DFT results

compound & system & theory & remark & minimum internuclear distance at a collision energy of 1 eV [Å] & minimum internuclear distance at a collision energy of 3 eV [Å] & minimum internuclear distance at a collision energy of 10 eV [Å] & minimum internuclear distance at a collision energy of 30 eV [Å] & minimum internuclear distance at a collision energy of 100 eV [Å] & minimum internuclear distance at a collision energy of 300 eV [Å] \\
\hline
free pair of neutral ruthenium and barium atoms & lowest-energy electronic solution found, head-on encounter, energy as E$_{CM}$ & scalar-relativistic LDA & not checked against measurements & 1.745 & 1.698 & 1.589 & 1.425 & 1.196 & 0.969 \\